Calculated properties

Ta<sub>3</sub>V<sub>2</sub> in I4/mmm, no. 139 by HSEsol -> volume 15.8 Å³/atom